Computed values

K2SI3Br3 (Fmm2), +2.4% biaxial strain in the (001) plane
functional: r2SCAN meta-GGA
remark: doubtful
mh* (harmonic average over directions): 0.840 m₀

CaK2Se4Sn (P2/m, monoclinic)
functional: HSE06 hybrid DFT
formation energy: -1.21 eV atom⁻¹